[PET-OMat-S (machine-learned potential)] Ti2Ru2CN in No. 119: shear modulus (Hill average) = 81.92 GPa, Young's modulus (Hill average) = 216.2 GPa, elastic constant C11 = 384.1 GPa, elastic constant C12 = 131.6 GPa, elastic constant C13 = 127.4 GPa, elastic constant C33 = 280.2 GPa
[PET-OMat-S (machine-learned potential)] CdIn2S4 in Aem2: energy relative to the I-4 order = 13.52 meV/atom
[PET-OMat-S (machine-learned potential)] Li7TaO6 in R3: volume = 9 Å³/atom
[PBEsol] HfSiC2 in No. 160, -1.5% (0001) biaxial strain: strain normal to the (0001) plane = 0.782 %
[r2SCAN] WMo2Si6 in No. 21, biaxially strained by +3% in the (010) plane, cell otherwise fixed: energy relative to the unstrained cell = 39.49 meV/atom, mean in-plane stress, positive in tension = 14.90 GPa
[PBE] PtWO4 in No. 13, same cell size and shape as NiWO4: mean distance to the nearest neighbour = 1.932 Å, mean distance from the Pt site to its 6 nearest neighbours = 2.073 Å
[PBE] VSnTe4 in P2/m: density of states within about 0.2 eV of the Fermi level = 0.725 states/eV per atom, spin polarisation near the Fermi level = 28.09 %, largest spin moment on one atom = 1.224 μB
[AM05] InSc2AlN4 in No. 115, biaxially strained by +1.5% in the (001) plane, cell otherwise fixed: electron effective mass = 0.30 m_e
[PBE] Li2PbO2 in No. 15 (remark: without LO-TO splitting): highest zone-center phonon = 744 cm-1
[HSE06] Cd3S2Se in No. 8: theoretical smallest direct gap = 1.853 eV
[PBE+D3(BJ)] HfTe2 in No. 164, ε = +2.4% along [0001], all other strain components zero: mean distance to the nearest neighbour = 2.875 Å, shortest distance from Hf to its first shell of neighbours = 2.875 Å, longest distance from Hf to its first shell of neighbours = 2.875 Å
[HSE06@PBE] CdZnS2 in P3m1: theoretical band gap = 2.3 eV
[PET-OMat-S (machine-learned potential)] HfWN2 in No. 164 (remark: without LO-TO splitting): highest zone-center phonon = 509 cm-1
[GLLB-SC] ZnCdP2S6, atomically thin sheet, strained +2% along both in-plane axes: theoretical smallest direct gap = 3.643 eV
[optB86b-vdW] Nb2RuCo in No. 123 (remark: not the ground state): volume = 15 Å³/atom
[r2SCAN] Na2FeVF7 in No. 46: largest spin moment on one atom = 3.830 μB